Computed values

We ran HSE on Ga on Al's site next to Ga on Al's site in alpha-Al2O3 [R-3c] (charge +1, spin 1/2, about C1 symmetry, nucleus: O with 4 Al at 1.89 to 2.08 Å, 2.42 Å from the atom with the most spin) and found that its p-projected spin magnetization within the atom's PAW sphere is 0.211 electrons. When strontium on the hafnium site neighboring zirconium on the hafnium site ($\mathrm{Sr_{Hf}}$–$\mathrm{Zr_{Hf}}$) in monoclinic hafnium oxide [#14] (charge -1, spin 1/2, about C1 symmetry, nucleus: O with 2 Hf at 2.03 to 2.10 Å, 1 O at 2.09 Å and 1 Sr at 2.37 Å, with the most spin) is calculated with HSE, the p-projected spin magnetization within the atom's PAW sphere is 0.485 electrons.